DFT results

1. CuSc3 (space group Immm, No. 71), (0 1 0)-oriented surface, 9.5 Å thick: HISS (remark: doubtful: it includes the strain energy of another functional's geometry) surface energy σ 1.2 J/m^2
2. AuPtTi, (001)-oriented slab, thickness ≈ 8 Å, indices referred to the ordered cell, Ag substituted for the outermost Au: BEEF-vdW density of states within about 0.2 eV of the Fermi energy 0.934 states/eV per atom
3. orthorhombic BaSi2, Pt_Si (site 2 of 3), 1 in every 16 substituted: DFT (r2SCAN) length of lattice vector a 8.819 Å, lattice constant b 6.768 Å, cell parameter along the c axis 11.79 Å, mean distance between the dopant and its 3 nearest neighbours 2.502 Å, relative variation of the volume per atom -0.910 %
4. Pd2Co3Fe (space group P3m1, No. 156), (11-20)-oriented surface, 6.5 Å thick: DFT (r2SCAN) net magnetization 1.6 μB per atom